Compound & Symmetry & Case & Method & Remark & Result \\
\hline
PbSnTe2 & R-3m & - & GGA-PBE & - & lattice constant a 4.576 Å; lattice constant c 22.45 Å; density 7.109 g/cm³; mean distance to the nearest neighbour 3.221 Å; shortest distance between two atoms 3.203 Å \\
AgSnSe2 & R-3m & - & PET-MAD-S 1.6 (machine-learned potential) & - & volume 23.2 Å³ per atom \\
TiCrP & P-62m & (10-10) surface, film thickness 16.6 Å & GGA-PBE & doubtful & mean distance to the nearest neighbour 2.397 Å; distance between the film's outermost nuclei 15.26 Å; shortest distance between two atoms 2.275 Å \\
rock salt TiN & - & (001) surface, film thickness 6.3 Å & r²SCAN & - & density of states within about 0.2 eV of the Fermi level 0.386 states/eV per atom \\
LiGaTe2 & R3m & (11-20) surface, film thickness 11.0 Å & GGA-PBE & - & mean distance to the nearest neighbour 2.598 Å; distance between the film's outermost nuclei 9.976 Å; shortest distance between two atoms 2.487 Å \\
Bi2Sb2Se3Te3 & - & Te_{Se}^{×} defect (next to 1 Bi and 2 Sb) in a sheet, simulation box of 20 atoms & HSE06@PBE & - & theoretical widest gap near the Fermi level 1.142 eV; theoretical gap between filled and empty levels 1.142 eV \\
In2Ga2As3P & Fmm2 & - & GGA-PBEsol & - & density 5.266 g/cm³; mean distance to the nearest neighbour 2.459 Å; lattice constant a 8.195 Å; lattice constant b 8.222 Å; lattice constant c 11.70 Å; mean distance from As to its 4 nearest neighbours 2.541 Å \\
GaAlN2 & Cm & (010) surface, film thickness 4.8 Å & GGA-PBE & - & theoretical smallest direct gap 1.554 eV \\
CuCrSe2 & R3m & Co_{Cu} defect, doped with 14.3% cobalt & LDA & - & density of states within about 0.4 eV of the Fermi level 0.399 states/eV per atom; spin polarisation near the Fermi level 13.22 %; net spin moment of the cell 22.93 μB; largest spin moment on one atom 3.015 μB \\
AlB2P3 & P3m1 & (11-20) surface, film thickness 8.5 Å & PBE+D3 & - & electron affinity 4.70 eV \\
Hg3Zn3Se3Te2S & P31m & Al_{Zn} defect, substitution level 1/9 & r²SCAN & - & lattice constant a 7.363 Å; lattice constant c 7.045 Å; mean distance from the doped site to its 4 nearest neighbours 2.513 Å; change in volume per atom 1.280 % \\
Tl3AsSeS2 & Cm & - & PET-MAD-S 1.6 (machine-learned potential) & doubtful: the cell and its end members may not have kept one structure & energy of mixing from Tl3AsS3 and Tl3AsSe3 in the R3m structure 0.958 meV/atom \\